Computed values

[HSE06] SrO2 in C2/c, #15: min. NN distance for Sr = 2.542 Å